DFT results

[PBEsol ΔSCF on r2SCAN+rVV10 geometries] NH2- and NH-covered beta-phase Si3N4(0001) (6.0 and 6.0 per nm², respectively), F atom (in ClF, which has no bond to the surface; bonded to Cl; accepting an H bond from N) of reacted ClF3 (split into ClF2 (with no bond to the surface) and F (on N)), adsorbate coverage of 0.67 per nm² (remark: its lab check passed, but had no case like this; other products may be lower; less sure, as electrons probably drifted into a level that the hole pulls down): core-level F 1s binding energy (from the vacuum level of the adsorbate-free surface, calibrated to one measured line) = 688.50 eV